At the r2SCAN level, a (131) slab of orthorhombic LaRhGe2 in Cmcm, no. 63 (Rh-terminated, with Ge beneath) shows an outward displacement of the outermost Rh atoms relative to the slab centre of -0.64 Å.

At the r2SCAN+rVV10 with HSE06 band edges level, Ti_Bi in monoclinic BiSbTe3 in P2/m, no. 10 shows a zero-phonon line energy E_ZPL for capture of an electron by the defect with charge +1 of 0.33 eV, a relaxation energy for electron capture in charge state +1 of 0.10 eV, an emission peak energy for radiative electron capture in charge state +1 of 0.23 eV and a PL FWHM (300 K, electron capture, initial charge +1) of 0.17 eV.

According to DD-RSH-CAM, V_As in rhombohedral CdAlAsSe in R3m, no. 160 (remark: further charges may be stable) has a (3+/+) CTL above the VBM of 0.73 eV, a (3+/+) CTL below the CBM of 1.61 eV, a (+/0) CTL above the VBM of 1.44 eV, a (+/0) CTL below the CBM of 0.90 eV, a (0/-) CTL above the VBM of 1.75 eV and a (0/-) CTL below the CBM of 0.59 eV.

At the r2SCAN level, As as a dilute alloying solute in monoclinic Ni3PtSi4 in P2_1/m, no. 11 (remark: it replaces Si) shows a solution energy referenced to the solute chemical potential at saturation of 0.72 eV and a solute relaxation volume of 3.7 Å³ per solute atom.

At the r2SCAN level, the (001) surface of Mg6GaGe2 in Immm (ending in Mg2Ge over Mg2Ga) shows a mean in-plane tensile surface stress of 0.2 N/m.

At the r2SCAN+U level, a (20-1) slab of monoclinic Y2VO5 in C2/c, no. 15 (O-terminated, with O beneath, from the bulk band edges) shows a valence band maximum below the vacuum level of 3.94 eV.

According to r2SCAN+rVV10, a (100) slab of tetragonal CuN3 in I4_1/amd, no. 141 (N-terminated, with CuN beneath, from the bulk band edges) has a valence band maximum below the vacuum level of 4.96 eV.

According to r2SCAN+U on a learned potential's paths, Sr migration by the vacancy mechanism in Sr2FeTaO6 in P21/c (charge: 2, path: the easiest that leads in all three directions) has an activation energy for migration in all three dimensions of 3.53 eV.

At the r2SCAN level, a (10-10) slab of hexagonal Zr5Sn3 in P6_3/mcm, no. 193 (Sn-terminated, with Zr beneath) shows a specific surface energy of 1.58 J/m2.

At the r2SCAN level, the (20-1) surface of Y2Mn2B2C in C2/m (ending in B over Mn) shows a local magnetic moment of the topmost Mn atoms of 2.71 μB.

At the r2SCAN with HSE06 band edges level, interstitial Y in 2H-YCuO2 in P63/mmc shows a zero-phonon line (ZPL) for hole capture at q = +1 of 2.03 eV, a Franck-Condon shift d_FC for capture of a hole by a center of charge +1 of 0.38 eV, a mean phonon energy of the q → q + 1 hole-capture transition with q = +1 of 52 meV, a lower bound on the HR factor for hole capture at charge +1 of 7.3, a classical NMP hole-capture barrier (initial charge state +1) of 1.76 eV and an emission maximum assuming radiative hole capture by a center of charge +1 of 1.64 eV.

At the r2SCAN level, a (100) slab of PbFCl-type ZrOS (ZrOS-terminated, with ZrOS beneath) shows a specific surface energy of 0.96 J/m2.